Calculated properties

Crystal	System	Functional	Remark	Net Si growth per cycle (400 °C) [atoms/nm²]	Net Ti growth per cycle (400 °C) [atoms/nm²]
thermal ALD of TiSi2 on Si/Ti-terminated C54-TiSi2(131) (axes a < b < c) from Ti(N(CH3)2)3Cp, then SiH3N(CH3)2	doses: 10 Pa for 2 s then 100 Pa for 10 s, with 5 s purges	a mean-field microkinetic model on r²SCAN+rVV10//rev-vdW-DF2 (worse than guessing on published processes)	this model missed its lab check; the precursor already loosens a ligand as it lands; the model has no sink for the precursor's carbon, so any that stays limits growth; saturation is unsure, as dense layers rebuild the surface; no growth of TiSi2, with solid Si3N4 favoured; that may be false, as this functional puts deposition too far uphill	0.00	0.00